PBEsol run on VSi2 in P6_222, randomly distributed Si vacancies, defect concentration 18% on the Si sublattice, 12.2 per 100 sites overall, FM starting configuration (remark: the lattice partly rebuilt itself on relaxing; a cell changed shape, which a film might not allow) finished: typical nearest-neighbor distance d(V–V) = 2.91 Å, typical shortest V–Si distance for each V atom = 2.43 Å, typical nearest-neighbor distance d(Si–Si) = 2.44 Å